Calculated properties

bis(N,N'-diisopropylacetamidinato)iron adsorbed on α-cristobalite SiO2(101) with 4.9 single silanols per nm², molecularly adsorbed at 0.61 per nm²
functional: RPBE-D3//r2SCAN+rVV10
remark: the same calculation in r2SCAN+rVV10 missed its lab check
adsorption energy (negative if bound): -1.10 eV

Al₀.₆₇Sc₀.₃₃N (wurtzite), Gd content 2.08% of cation sites, cell and ions relaxed to zero stress, single Al₃₁Sc₁₆GdN₄₈ SQS cell
functional: LDA
remark: not checked against measurements
lattice constant a: 3.261 Å
lattice constant c: 4.925 Å